Formula & Space group & Case & Method & Remark & Surface energy [J/m2] \\
\hline
Hf4SnC3 & P63/mmc & (10-11) surface & r2SCAN+rVV10 & - & 2.45 \\
scheelite-type WPbO4(112) slab & - & - & DFT-r2SCAN & - & 0.39 \\
B2 RuSc(210) slab & - & - & DFT-r2SCAN & - & 2.21 \\
SnBa2Te3(101) slab & C2/c, monoclinic & - & r2SCAN+rVV10 & - & 0.33 \\
Pd5BaAs2(100) slab & Immm, orthorhombic & - & RPBE & - & 0.53 \\
In8CdCu7Te16(114) slab & I-4, tetragonal & - & DFT-r2SCAN & - & 0.30 \\
Ir3MoTi4(101) slab & I4/mmm, tetragonal & - & DFT-r2SCAN & - & 2.65 \\
Zr4O(2-1-16) slab & R-3, rhombohedral & - & r2SCAN+rVV10 & - & 2.06 \\
Cu2MgSnS4 & I-4 & (123) surface & DFT-r2SCAN & may be polar & 0.58 \\
Ni4Ir & I4/m & (110) surface & DFT-r2SCAN & - & 2.54 \\
C15 HfW2 & Fd-3m & (110) surface & DFT-r2SCAN & - & 3.33 \\
pyrite-type MgTe2 & Pa-3 & (210) surface & r2SCAN+rVV10 & - & 0.54 \\
AgSn2Te3 & P-3m1 & (01-11) surface & r2SCAN+rVV10 & - & 0.47 \\
HgCu4Dy(211) slab & F-43m, cubic & - & DFT-r2SCAN & - & 1.56 \\
In3Cu4Na2(10-1) slab & C2/m, monoclinic & - & DFT-r2SCAN & perhaps lowered by a distortion & 0.24 \\
Tl2BaSb(112) slab & P4/mmm, tetragonal & - & r2SCAN+rVV10 & - & 0.44 \\
Hf4Zn2O & C2/m & (001) surface & DFT-r2SCAN & - & 1.93 \\
Ga4CdAs4S(11-20) slab & R3m, rhombohedral & - & r2SCAN+rVV10 & - & 0.78 \\
MoYN3(010) slab & Pna21, orthorhombic & - & DFT-r2SCAN & - & 1.39 \\
W2Nb3Ta8(1-22) slab & P-1, triclinic & - & DFT-r2SCAN & - & 2.62 \\
ordered Hf0.5Ti0.5O2(111) slab & P21212, orthorhombic & - & DFT-r2SCAN & - & 1.24 \\
Pb2Cs2Te3(20-1) slab & C2/c, monoclinic & - & r2SCAN+rVV10 & perhaps lowered by a distortion & 0.23 \\
Sr3Mg8MnP8O32(02-21) slab & P-3, trigonal & - & DFT-r2SCAN & - & 0.58 \\
CdBiSb & P1 & (101) surface & RPBE & - & 0.17 \\
Co2PdNb4Se12 & C2/m & (40-3) surface, no spin & r2SCAN+rVV10 & - & 0.28 \\
TmLiTe2(10-11) slab & P-3m1, trigonal & - & r2SCAN+rVV10 & - & 0.59 \\
Ta2SrBa3O9(10-14) slab & P63/m, hexagonal & - & DFT-r2SCAN & may be polar & 1.21 \\
La4Ge5Si2(10-1) slab & P2/m, monoclinic & - & DFT-r2SCAN & - & 0.75 \\
cubic ScN(100) slab & - & - & r2SCAN+rVV10 & - & 1.59 \\
Ti4Mo2Si5 & Ibam & (010) surface & DFT-r2SCAN & - & 2.27 \\
chalcopyrite CuBS2(102) slab & - & - & r2SCAN+rVV10 & - & 0.67 \\
AlV(111) slab & Cmmm, orthorhombic & - & DFT-r2SCAN & - & 1.64 \\